{"compound": "YTiSbO6", "space_group": "P312, No. 149", "method": "r2SCAN", "remark": "signs depend on the cell's orientation", "piezoelectric strain coefficient (d14) [pC/N]": -4.9, "piezoelectric strain coefficient (d22) [pC/N]": 0.9}
{"compound": "Ag8SF6", "space_group": "R-3, No. 148", "method": "r2SCAN + SOC", "remark": "The undoped crystal's own electrons and holes change the coefficient by 10 μV/K or more up to 10¹⁸ per cm³ at 300 K, up to 10²⁰ at 600 K and up to 10²⁰ at 900 K, and the second set's often at heavier doping and lower temperature too. Those values, of which some even have their sign reversed, hang on the gap, and on giving electrons and holes the same relaxation time. r2SCAN usually makes a gap too narrow. HSE06 gives these bands a gap of 1.08 eV", "undoped Seebeck coefficient with scattering by density of states (300 K) [μV/K]": -513, "undoped Seebeck coefficient with scattering by density of states (600 K) [μV/K]": -262, "undoped Seebeck coefficient with scattering by density of states (900 K) [μV/K]": -187}
{"compound": "HfP2 (hafnium diphosphide)", "space_group": "Pnma, No. 62", "method": "r2SCAN", "mean phonon frequency (Hf) [cm-1]": 134, "mean phonon frequency (P) [cm-1]": 286}
{"compound": "MgTe (magnesium telluride)", "space_group": "F-43m, No. 216", "system": "electrons", "method": "HSE06 + SOC", "Seebeck coefficient at 900 K (doping 1e+18 per cm³) [μV/K]": -514, "Seebeck coefficient at 900 K (doping 1e+19 per cm³) [μV/K]": -327, "Seebeck coefficient at 900 K (doping 1e+20 per cm³) [μV/K]": -190}
{"compound": "MgRhF6", "space_group": "P312, No. 149", "method": "r2SCAN and HSE06", "static dielectric constant": 5.5}
{"compound": "Sr2ScTaO6", "space_group": "C2/m, No. 12", "method": "r2SCAN", "remark": "without LO-TO splitting", "highest zone-center phonon frequency [cm⁻¹]": 838}
{"compound": "scheelite holmium orthovanadate", "system": "at a temperature of 300 K", "method": "r2SCAN", "lattice thermal conductivity [W/(m K)]": 6.7, "isotopically pure lattice thermal conductivity [W/(m K)]": 6.7, "lattice thermal conductivity in 100 nm grains [W/(m K)]": 4.5, "lattice thermal diffusivity [mm²/s]": 2.5, "isochoric heat capacity [MJ/(m³ K)]": 2.64, "heat capacity weighted anharmonic linewidth percent of frequency": 1.7}
{"compound": "K3VO2(SO4)2", "space_group": "P2_1, No. 4", "system": "holes", "method": "HSE06 + SOC", "remark": "The holes are so heavy that they may hop rather than move in bands, which the calculation assumes", "highest power factor over relaxation time (300 K) [×10¹⁰ W/(m K² s)]": 0.36, "highest power factor over relaxation time (600 K) [×10¹⁰ W/(m K² s)]": 0.35, "highest power factor over relaxation time (900 K) [×10¹⁰ W/(m K² s)]": 0.45}